trigonal MnHfAs$_2$ in P-3m1, substitutional antimony on the arsenic site (next to 3 Hf and 3 Mn), 1 in 16
functional: optPBE-vdW
remark: doubtful: it includes the strain energy of another functional's geometry
substitution energy: 0.89 eV

monoclinic CoNi$_3$Al$_4$ in C2/m, substitutional platinum on the cobalt site, 1 in 4
functional: DFT-r2SCAN
remark: doubtful
substitution energy: -0.84 eV

β-Y$_2$Si$_2$O$_7$ in C2/m, substitutional molybdenum on the silicon site, 1 in 6
functional: DFT-PBEsol
substitution energy: 4.90 eV

tetragonal PtPd$_9$Ag$_2$ in P4/mmm, substitutional magnesium on the silver site, 1 in 4
functional: DFT-PBEsol
substitution energy: -1.91 eV

orthorhombic Ir$_2$Si in Pnma, substitutional iron on the silicon site, 1 in 8
functional: DFT-r2SCAN
substitution energy: 1.47 eV

tetragonal PbTe$_3$ in P4/nmm, substitutional aluminum on the lead site, 1 in 8
functional: DFT-r2SCAN
substitution energy: 0.12 eV

TiGe3O8 in Pmmm, Sb substituting for Ge (site 2 of 3), 1 in 9
functional: optPBE-vdW
remark: doubtful: it includes the strain energy of another functional's geometry
substitution energy: 1.69 eV

monoclinic Ta$_5$Nb$_2$MoC$_8$ in C2/m, substitutional tungsten on the niobium site, 1 in 4
functional: r²SCAN+D3(BJ)
remark: doubtful: it includes the strain energy of another functional's geometry
substitution energy: 1.81 eV

CaF2-type PtAl$_2$, substitutional lithium on the platinum site, 1 in 16
functional: DFT-HSE06
remark: doubtful
substitution energy: 3.63 eV

tetragonal MnB in I4$_1$/amd, substitutional titanium on the manganese site, 1 in 16
functional: PET-OMat-S (machine-learned potential)
substitution energy: -0.58 eV

tetragonal CaHfPd$_6$ in P4/mmm, substitutional sodium on the calcium site, 1 in 4
functional: DFT-r2SCAN
substitution energy: 2.02 eV

rhombohedral Y$_3$Sc$_4$N$_7$ in R-3m, substitutional strontium on the yttrium site (site 1 of 2), 1 in 9
functional: SevenNet-0 (machine-learned potential)
substitution energy: 2.82 eV

Si5C in P2/m, As substituting for Si (site 3 of 5), 1 in 20
functional: DFT-PBEsol
substitution energy: -0.20 eV

trigonal InGa$_5$S$_6$ in P3m1, substitutional cadmium on the indium site, 1 in 4
functional: rVV10
remark: doubtful
substitution energy: 1.07 eV

triclinic TaReS$_4$ in P-1, substitutional chlorine on the sulfur site (site 3 of 4), 1 in 24
functional: HSE06+D3(BJ)
substitution energy: -0.17 eV

TiO2-II in Pbcn, La substituting for Ti, 1 in 8
functional: DFT-HSE06
substitution energy: 3.21 eV

D03 Fe$_3$Ge, substitutional nickel on the germanium site, 1 in 8
functional: PET-OMat-S (machine-learned potential)
substitution energy: 0.86 eV

monoclinic Pb$_2$Sn$_4$S$_3$Se$_3$ in P2/m, substitutional gallium on the tin site (site 1 of 2), 1 in 8
functional: PET-OMAD-S (machine-learned potential)
substitution energy: 0.37 eV

hexagonal Sr$_5$As$_3$ in P6$_3$/mcm, substitutional silicon on the arsenic site, 1 in 12
functional: DFT (LDA)
remark: doubtful: it includes the strain energy of another functional's geometry
substitution energy: 1.98 eV

tetragonal Mg$_4$RhGa in I4/mcm, substitutional cadmium on the gallium site, 1 in 4
functional: OFR2
remark: doubtful: it includes the strain energy of another functional's geometry
substitution energy: 0.40 eV

monoclinic Mg$_3$Au$_2$Zn$_4$ in C2/m, substitutional cadmium on the zinc site (next to 2 Au, 6 Mg and 2 Zn), 1 in 16
functional: MACE-MPA-0 (machine-learned potential)
substitution energy: 0.33 eV

tetragonal NbSiSe in P4/nmm, substitutional arsenic on the silicon site, 1 in 8
functional: rVV10
substitution energy: 0.85 eV

orthorhombic MgSeO$_4$ in Pnma, substitutional bromine on the oxygen site (site 3 of 3), 1 in 32
functional: SevenNet-l3i5 (machine-learned potential)
substitution energy: 2.20 eV

inverse perovskite Sc$_3$InN, substitutional beryllium on the indium site, 1 in 8
functional: SG4
substitution energy: 1.73 eV